DFT results

TiRuIr6 (P4/mmm) was studied in OFR2, where its formation energy equals -0.36 eV per atom.

Within HSE06, Pb3Si5 (Pmm2, #25) is found to have a formation energy of 0.34 eV per atom.

As3B3InSb (Pm, #6) was studied in LDA (remark: doubtful: it includes the strain energy of another functional's geometry), where its formation energy equals 0.24 eV per atom.

CuGeIn (F-43m, #216) was studied in LAK (remark: doubtful: it includes the strain energy of another functional's geometry), where its formation energy equals 0.21 eV per atom.

Al5InN6 (P31m, #157) was studied in LDA, where its formation energy equals -1.45 eV per atom.

Ba4Cd (I4/m, #87) was studied in PBEsol, where its formation energy equals -0.13 eV per atom.

GeRuSi (P-62m, #189) was studied in PBEsol, where its formation energy equals -0.03 eV per atom.

Au4La3LuO4 (I4mm, #107) was studied in SevenNet-l3i5 (machine-learned potential), where its formation energy equals -2.18 eV per atom.

Within SevenNet-0 (machine-learned potential), Sr2ZrTiO6 (Pm) is found to have a formation energy of -3.17 eV per atom.

Within PBEsol, AlInO8Os2 (P-1, #2) is found to have a formation energy of -1.54 eV per atom.

Within r²SCAN+D3(BJ), CuCdI3 (C2/m) is found to have a formation energy of -0.68 eV per atom.

Within r²SCAN, MgSe3TeZn3 (Amm2, #38) is found to have a formation energy of -0.92 eV per atom.

AuLa2Pt (R3m, #160) was studied in MS-PBEl, where its formation energy equals -0.94 eV per atom.

Ba2AuAs (Fm-3m) was studied in RPA@r²SCAN, where its formation energy equals -1.10 eV per atom.

Cu2I4Zn (P-42m, #111) was studied in LDA, where its formation energy equals -0.61 eV per atom.

Within HSE06, NaO4Se (P-1, #2) is found to have a formation energy of -0.89 eV per atom.

Within r²SCAN-L, IrRh2 (Immm, #71) (remark: doubtful: it includes the strain energy of another functional's geometry) is found to have a formation energy of -0.02 eV per atom.

LiInSSe (I212121) was studied in SCAN+rVV10 (remark: doubtful: it includes the strain energy of another functional's geometry), where its formation energy equals -1.08 eV per atom.

CaO6Pb2Pt (Cmmm, #65) was studied in r²SCAN, where its formation energy equals -1.42 eV per atom.

Ga2MgSe2Te2 (C2, #5) was studied in HSE06, where its formation energy equals -0.75 eV per atom.

Within HSE06, AsBr6MgRb (P312, #149) is found to have a formation energy of -1.22 eV per atom.

Within HSE06, Hf2Nb7 (C2/m) is found to have a formation energy of 0.07 eV per atom.

Experiment gives F2HK (I4/mcm) a formation enthalpy of -219.98 kcal/mol (298 K). Within SevenNet-l3i5 (machine-learned potential), F2HK (R-3m, #166) is found to have a formation energy of -2.32 eV per atom.

Experimentally, GaSb (F-43m) has a formation enthalpy of -41.8 kJ/mol (298 K). Within RPA@r²SCAN, zincblende GaSb is found to have a formation energy of -0.23 eV per atom.

Mg2NF (R-3m) was studied in LDA, where its formation energy equals -2.01 eV per atom.

IrRbS2 (R-3m, #166) was studied in r²SCAN, where its formation energy equals -0.51 eV per atom.

Ba2O6TiZr (Fm-3m, #225) was studied in r²SCAN, where its formation energy equals -3.51 eV per atom.

Fe3Ni5 (P2/m, #10) was studied in PET-OMat-S (machine-learned potential), where its formation energy equals -0.05 eV per atom.

In2AlPTe3 (Cm) was studied in vdW-DF3-opt1, where its formation energy equals -0.30 eV per atom.

K2AgTlI4 (P2/m) was studied in rSCAN (remark: doubtful: it includes the strain energy of another functional's geometry), where its formation energy equals -1.16 eV per atom.

Within r²SCAN+D3(BJ)-ATM, As3In5PSb (R3m, #160) is found to have a formation energy of -0.31 eV per atom.

Within r²SCAN, AuIn2Ti (P4/mmm, #123) is found to have a formation energy of -0.28 eV per atom.